crystal  functional  remark  result
P63/mmc Nb2AlC(10-10) on Pmc21 AlInN2(010) [wurtzite (10-10)]  r2SCAN+rVV10  this method failed a lab check: work of separation  interface separation energy 2.06 J m⁻²
Pm-3n Nb3Ge(100) on Cmcm Ca3VN3(100)  r2SCAN+rVV10  this method failed a lab check: work of separation  interface separation energy 1.95 J m⁻²
chromia(0001) (R-3c)/SnSb2Te4(0001) (R-3m) interface  r2SCAN+rVV10  -  interface separation energy 0.486 J m⁻²; shortest interatomic distance across the interface 2.81 Å; interface dipole -0.0505 eV
trinickel diselenide (01-12) (R32)/SrBiO3(010) (P21/c) interface  r2SCAN+rVV10  this method failed a lab check: work of separation  interface separation energy 1.04 J m⁻²